r²SCAN run on HgAg2GeS4 (Pc) finished: G = 15 GPa, E-modulus = 41 GPa
r²SCAN run on Mn-Fe-Al compound MnFe3Al4 (I4/mmm) finished: G = 57 GPa, E-modulus = 148 GPa
r²SCAN run on Ta-Ru compound Ta4Ru (I4/m) finished: G = 82 GPa, E-modulus = 221 GPa
r²SCAN run on cobalt titanium selenide (CoTi2Se4) (C2/m) finished: G = 48 GPa, E-modulus = 117 GPa
r²SCAN run on Mn-Pt-Zn compound MnPtZn2 (Pmmn) finished: G = 55 GPa, E-modulus = 145 GPa
r²SCAN run on lithium rhenium oxide (Li4ReO5) (I4/m) finished: G = 69 GPa, E-modulus = 164 GPa
r²SCAN run on hafnium oxide (Hf2O) (Pnnm) finished: G = 119 GPa, E-modulus = 294 GPa
r²SCAN run on terbium rhodium antimonide (TbRhSb) (Pnma) finished: G = 45 GPa, E-modulus = 120 GPa
r2SCAN+rVV10 run on In2CdGeN4 (I-42m) finished: G = 62 GPa, E-modulus = 165 GPa
r²SCAN run on Fe-Co compound Fe11Co5 (P4/mmm) finished: G = 110 GPa, E-modulus = 278 GPa
r2SCAN+rVV10 run on Ti-Mn-Bi compound Ti4MnBi2 (I4/mcm) finished: G = 56 GPa, E-modulus = 139 GPa
r²SCAN run on Zr6Tc5Pt (Immm) finished: G = 79 GPa, E-modulus = 206 GPa
r²SCAN run on zincblende thallium phosphide finished: G = 27 GPa, E-modulus = 70 GPa
r²SCAN run on SmPtGe (Pnma) finished: G = 57 GPa, E-modulus = 148 GPa
r²SCAN run on Li3AgGa (P21/m) finished: G = 24 GPa, E-modulus = 59 GPa
r2SCAN+rVV10 run on Tl3SiTe3 (P-1) finished: G = 8 GPa, E-modulus = 21 GPa
r²SCAN run on zirconium telluride (Zr3Te) (I-4) finished: G = 43 GPa, E-modulus = 113 GPa
r²SCAN run on NbTiCaSrO6 (F-43m) finished: G = 98 GPa, E-modulus = 249 GPa
r²SCAN run on ditantalum boride (I4/mcm) finished: G = 194 GPa, E-modulus = 466 GPa
r2SCAN+D4 run on Sb4Te2S (R-3m) finished: G = 18 GPa, E-modulus = 45 GPa
r2SCAN+D4 run on bismuth diselenide (C2/m) finished: G = 14 GPa, E-modulus = 36 GPa
r²SCAN run on Ga2SiO5 (Pnnm) finished: G = 73 GPa, E-modulus = 188 GPa
r²SCAN run on barium manganese oxide (BaMn6O12) (C2/m) finished: G = 51 GPa, E-modulus = 138 GPa
r²SCAN run on MgLi2GeS4 (I-4) finished: G = 19 GPa, E-modulus = 49 GPa